Computed values

Compound; Symmetry; System; Method; Remark; Formation energy [eV]
In4Ga3P2As5; R3m; neutral As-on-P antisite (site 1 of 2), 42-atom cell, from the pure elements; HSE06; doubtful: it includes the strain energy of another functional's geometry; -0.15
MgSn3; I4/mmm; neutral Mg vacancy, 32-atom cell, Mg-rich; rev-vdW-DF2; doubtful; 0.29
Nb₂PtNi; I4/mmm; neutral niobium on the nickel site, 36-atom cell, μ_i = μ_i(pure element); r2SCAN+rVV10; -; 1.20
Zr2Ti3NbN6; Pmm2; neutral Ti-on-Zr antisite (site 2 of 2), 48-atom cell, from the pure elements; r²SCAN; -; -0.23
MgInGaTe₄; I4̄; neutral indium on the gallium site, 35-atom cell, μ_i = μ_i(pure element); LDA; doubtful: it includes the strain energy of another functional's geometry; -0.10
YPd₂Al; P6₃/mmc; neutral yttrium on the palladium site, 32-atom cell, μ_i = μ_i(pure element); r²SCAN; -; 2.80
Y4ScSe7; Cm; neutral Y vacancy (site 1 of 4), 36-atom cell, from the pure elements; PET-OMAD-S (machine-learned potential); -; 3.46
Cd₅Se₂Te₃; Imm2; neutral tellurium on the selenium site, 30-atom cell, μ_i = μ_i(pure element); HSE06; -; 0.33
BaZn₂Si₂; I4/mmm; neutral silicon on the zinc site, 25-atom cell, μ_i = μ_i(pure element); GGA-PBEsol; -; 0.70
Sr2PrSbO6; P21/c; neutral Pr vacancy, 40-atom cell, from the pure elements; r²SCAN; doubtful: it includes the strain energy of another functional's geometry; 7.95
MgCr₆P₄; P6̄m2; neutral chromium on the phosphorus site (6-fold site), 33-atom cell, μ_i = μ_i(pure element); GGA-PBEsol; -; 3.54
AgIn₃Sb₂Te₂; P4̄m2; neutral antimony on the silver site, 32-atom cell, μ_i = μ_i(pure element); LDA; doubtful: it includes the strain energy of another functional's geometry; 1.62
Sn₇Ge₉; P3m1; neutral germanium vacancy (site 3 of 9), 48-site supercell, μ_Ge at the Ge-rich limit; GGA-PBEsol; doubtful; 1.09
Mg₄Y₅Ag; P4/mmm; neutral yttrium vacancy (site 2 of 3), 40-atom cell, μ_i = μ_i(pure element); r²SCAN; -; 1.89
Pd₂Au₃In₃; P31m; neutral palladium on the indium site, 24-atom cell, μ_i = μ_i(pure element); optB88-vdW; doubtful: it includes the strain energy of another functional's geometry; 0.28
Ir₃Zn; P6̄m2; neutral zinc vacancy, 36-site supercell, μ_Ir at the Ir-rich limit; PET-OMAD-S (machine-learned potential); -; 1.42
Sc₄Ru₃Ga; R3̄m; neutral ruthenium vacancy (8-fold site), 32-atom cell, μ_i = μ_i(pure element); HSE06; doubtful: it includes the strain energy of another functional's geometry; 2.08
Ti₂AgAl₃; R3̄m; neutral aluminum vacancy, 24-atom cell, μ_i = μ_i(pure element); HSE06; doubtful: it includes the strain energy of another functional's geometry; 1.54
TlCdZrF₇; Cmcm; neutral thallium vacancy, 40-atom cell, μ_i = μ_i(pure element); r2SCAN+rVV10; doubtful: it includes the strain energy of another functional's geometry; 3.91
ScAuGa; P-6m2; neutral Au-on-Sc antisite (site 2 of 2), 36-atom cell, from the pure elements; r2SCAN+SOC; doubtful: it includes the strain energy of another functional's geometry; 2.37
Ni2Si; Pmmn; neutral Ni vacancy (12-fold site), 36-atom cell, Si-rich; HSE06; doubtful: it includes the strain energy of another functional's geometry; 0.27
Zr2TiPdTe8; -; neutral Te vacancy (site 6 of 8) in a sheet, 36-atom cell, from the pure elements; r2SCAN+D3(BJ); -; 2.28
RuAgO₃; Pmmm; neutral ruthenium vacancy, 30-atom cell, μ_i = μ_i(pure element); r²SCAN; doubtful; 3.76
V₅Ru₆Si; Cmmm; neutral vanadium vacancy (next to 8 Ru), 36-atom cell, μ_i = μ_i(pure element); optB86b-vdW; doubtful: it includes the strain energy of another functional's geometry; 1.52
Sr₂Zn₂Sb₂O; P6₃/mmc; neutral strontium vacancy (6-fold site), 42-atom cell, μ_i = μ_i(pure element); r²SCAN; -; 4.15
CdSn2Te3; I4/mmm; neutral Sn vacancy, 30-atom cell, from the pure elements; rev-vdW-DF2; doubtful: it includes the strain energy of another functional's geometry; 0.68
ZrTa₂; Fd3̄m; neutral hydrogen interstitial defect, 24-site supercell, μ_Ta at the Ta-rich limit; GGA-PBEsol; -; -1.05
LaCuGa; P31m; neutral copper vacancy (next to 3 Ga and 6 La), 27-atom cell, μ_i = μ_i(pure element); PET-OMat-S (machine-learned potential); -; 0.20
ZrSn₄Se₁₀; P3̄m1; neutral tin vacancy (site 2 of 2), 45-atom cell, μ_i = μ_i(pure element); r2SCAN+D3(BJ); doubtful: the cell's symmetry or starting geometry may have kept it from a lower structure; 5.33
Ga₆Al₂P₇Sb; P1; neutral phosphorus vacancy (site 5 of 7), 32-atom cell, μ_i = μ_i(pure element); GGA-PBEsol; doubtful; 3.17
In3Ga4P4As3; R3m; neutral In-on-As antisite (next to 1 Ga and 3 In), 42-atom cell, from the pure elements; GAM; doubtful: it includes the strain energy of another functional's geometry; 2.72
Ni₃In₂Bi; P6̄m2; neutral nickel on the bismuth site, 36-atom cell, μ_i = μ_i(pure element); r²SCAN; -; 0.72